DFT results

Task: estimate the PBEsol result for AsB4In4N4P3 (P3m1).
Answer: volume 14 Å³/atom

Q: What does LDA give for a (001) film of Sr2CuO4 (about 12 Å thick (on the ordered crystal's own axes), with Ba for the outermost Sr) (remark: doubtful)?
A: The density of states within about 0.2 eV of the Fermi level is 0.605 states/eV per atom.

Q: What does PW91 give for the (11-20) surface of InGaAl3As5 (R3m) (4.1 Å film)?
A: The electron affinity is 3.5 eV.

Q: What does LDA give for GaAlSb2 (R3m)?
A: The formation energy is -0.1 eV/atom.